Simulation summary

GaFeBaO4 (P321, No. 150) was studied in r2SCAN+U, where its density equals 4.80 g/cm³ and its energy above competing phases equals 28 meV/atom.
Within G0W0 from r2SCAN, Ca2BeN2 (I4/mmm) (start: r²SCAN) is found to have a least direct gap by G0W0 from r2SCAN of 2.48 eV and an excess of the least direct gap over the band gap by G0W0 from r2SCAN of 0.08 eV.
Within r2SCAN+rVV10, under hydrostatic pressure, Be2MgAs2 (P-3m1, No. 164) is found to have a bulk modulus under hydrostatic pressure of 83 GPa.
Within PBE, CsBa2Cl5 (I4/mcm) is found to have a calculated band gap of 5.06 eV.
RbLiMn2P2 (P-3m1) was studied in r2SCAN+rVV10, where its density equals 3.60 g/cm³, its energy above competing phases equals 65 meV/atom and its cohesive energy equals 3.39 eV/atom.
Within r2SCAN+U, thallium cobalt trichloride (R-3c, No. 167) is found to have a density of 5.22 g/cm³ and an energy above competing phases of 27 meV/atom.
rubidium copper trichloride (Pbcn, No. 60) was studied in r²SCAN, where its calculated band gap equals 1.09 eV.
Within r2SCAN+U, Pd2CoCl6 (P-31m, No. 162) is found to have a net magnetic moment of 0.00 μB per atom.
Within r²SCAN, Cu3Cs2O4 (R-3m, No. 166) is found to have a volume of 18.3 Å³ per atom.
ZnCoMn6C2 (Fm-3m, No. 225) was studied in r²SCAN, where its volume equals 12.2 Å³ per atom.
Within r²SCAN, Eu3BO6 (Cmc2_1, No. 36) is found to have a net magnetic moment of 1.80 μB per atom.
NH3Cl2 (R3m, No. 160) was studied in r2SCAN+D4, where its density equals 1.99 g/cm³ and its energy above competing phases equals 160 meV/atom.